The (101) surface of Hf4SiP (space group P4/mcc) (10.1 Å film) was studied in rev-vdW-DF2, where its average DOS within approximately ±0.2 eV of the Fermi level equals 0.607 states/eV per atom.
Within DFT (r2SCAN), the Hf3NbCN2 (010) surface (space group Imm2, No. 44) (4.5 Å thin film) is found to have an average DOS within approximately ±0.2 eV of the Fermi level of 0.419 states/eV per atom.
Within hybrid DFT (HSE06), the (0001) surface of La3Co3Bi (space group P63/m) (10.6 Å film) is found to have an average DOS within approximately ±0.2 eV of the Fermi level of 0.276 states/eV per atom, an electron spin polarization in an energy window around EF of -54.45 % and a maximum site-projected spin moment of 1.938 μ_B.
the ZrTiPd2 (110) surface (space group P4/mmm, No. 123) (10.8 Å thin film) was studied in DFT (r2SCAN), where its average DOS within approximately ±0.2 eV of the Fermi level equals 0.953 states/eV per atom.
Within hybrid DFT (HSE06), the (10-10) surface of ScZrSnC (space group P63mc) (11.6 Å film) (remark: doubtful) is found to have an average DOS within approximately ±0.2 eV of the Fermi level of 0.305 states/eV per atom.
Within r²SCAN+SOC, HfZrBi (space group I4mm, No. 107) is found to have an average DOS within approximately ±0.2 eV of the Fermi level of 0.882 states/eV per atom and a mean Fermi velocity ⟨vF⟩ of 2.724 10⁵ m/s.
the NiCuAl (010) surface (space group Cmcm, No. 63) (11.7 Å thin film) was studied in hybrid DFT (HSE06) (remark: doubtful), where its average DOS within approximately ±0.2 eV of the Fermi level equals 0.367 states/eV per atom.
Within vdW-DF3-opt1, the PtCuAl (110) surface (space group F-43m, No. 216) (8.2 Å thin film) is found to have an average DOS within approximately ±0.2 eV of the Fermi level of 0.380 states/eV per atom.
Within DFT-LDA, the (001) surface of NiPt (space group I41/amd) (9.5 Å film) is found to have an average DOS within approximately ±0.2 eV of the Fermi level of 1.869 states/eV per atom, an electron spin polarization in an energy window around EF of -31.24 %, a maximum site-projected spin moment of 0.672 μ_B, an E_MAE (easy axis > 0) of -0.656 meV/atom, an areal magnetocrystalline anisotropy energy density of the film (easy axis positive) of -7.870 mJ/m² and an orbital magnetic moment of the most magnetic element of 0.009 μ_B.
Within HSE12s, SrMgZn2Ge2 (space group P-3m1) is found to have an average DOS within approximately ±0.2 eV of the Fermi level of 0.106 states/eV per atom.
the Sc3ZnAl3Si2 (10-10) surface (space group P-62m, No. 189) (17.4 Å thin film) was studied in WC, where its average DOS within approximately ±0.2 eV of the Fermi level equals 0.482 states/eV per atom.
Within WC, Mg5In (space group R32, No. 155) is found to have an average DOS within approximately ±0.2 eV of the Fermi level of 0.423 states/eV per atom.
the In4Sn (001) surface (space group P4/nbm, No. 125) (13.1 Å thin film) was studied in DFT (PBEsol), where its average DOS within approximately ±0.2 eV of the Fermi level equals 0.488 states/eV per atom.
A film with its surfaces parallel to the (0001) planes of Sc4Ir2Si (approximately 15 Å thick, indexed in the ordered unit cell, with Y on the outermost Sc sites) was studied in DFT (r2SCAN), where its average DOS within approximately ±0.2 eV of the Fermi level equals 0.473 states/eV per atom.
Within DFT (r2SCAN), a (101) film of Pt4AgCu5 (about 8 Å thick ({501} on the underlying tetragonal axes), with Co for the outermost Cu) is found to have an average DOS within approximately ±0.2 eV of the Fermi level of 0.695 states/eV per atom, an electron spin polarization in an energy window around EF of -6.84 % and a maximum site-projected spin moment of 2.171 μ_B.
the Fe2NiAs (100) surface (space group I4/mmm, No. 139) (7.0 Å thin film) was studied in TM, where its average DOS within approximately ±0.2 eV of the Fermi level equals 0.633 states/eV per atom and its maximum site-projected spin moment equals 2.920 μ_B.
the ZrIrPdAl (110) surface (space group F-43m, No. 216) (9.0 Å thin film) was studied in DFT (r2SCAN), where its average DOS within approximately ±0.2 eV of the Fermi level equals 0.590 states/eV per atom.
the NbMo2Pt (110) surface (space group Ama2, No. 40) (10.2 Å thin film) was studied in DFT (r2SCAN), where its average DOS within approximately ±0.2 eV of the Fermi level equals 0.910 states/eV per atom.
the Ta2Ru5As (100) surface (space group Pbam, No. 55) (10.8 Å thin film) was studied in DFT (PBEsol), where its average DOS within approximately ±0.2 eV of the Fermi level equals 0.697 states/eV per atom.
Within TM, TiNb3C3 (space group R3m, No. 160) is found to have an average DOS within approximately ±0.2 eV of the Fermi level of 0.550 states/eV per atom.
Within hybrid DFT (HSE06), the Au2Sn (001) surface (space group I4/mmm, No. 139) (12.7 Å thin film) is found to have an average DOS within approximately ±0.2 eV of the Fermi level of 0.304 states/eV per atom.
A (10-10) film of BaSr (about 11 Å thick, with Eu for the outermost Ba) was studied in rMS-RPBEl, where its average DOS within approximately ±0.2 eV of the Fermi level equals 1.439 states/eV per atom, its electron spin polarization in an energy window around EF equals 13.34 % and its maximum site-projected spin moment equals 6.837 μ_B.
Within r²SCAN+D3(BJ)-ATM, the MgSc5Se6 (010) surface (space group C2/m, No. 12) (5.7 Å thin film) is found to have an average DOS within approximately ±0.2 eV of the Fermi level of 0.553 states/eV per atom.
A (110) film of Sr3Zn2Sn4 (about 9 Å thick (on the ordered crystal's own axes), with Ge for the outermost Sn) was studied in DFT-LDA, where its average DOS within approximately ±0.2 eV of the Fermi level equals 0.425 states/eV per atom.